Computed values

Within r²SCAN, rhombohedral BaCaAu4Sn2 (R-3m, no. 166) is found to have an intraband plasma frequency of 4.06 eV, a root-mean-square Fermi velocity of 6.09 ×10⁵ m/s, an interconnect figure of merit ρλ of 19.4 ×10⁻¹⁶ Ω m², a minimum plasma energy ħω_p of 2.88 eV, a maximum plasma frequency of 4.54 eV and a best-axis ρλ of 16.0 ×10⁻¹⁶ Ω m².

Sc4TiAl3 (P4/mmm) was studied in r²SCAN, where its shortest Sc–Al distance equals 2.94 Å and its shortest Sc–Ti distance equals 2.97 Å.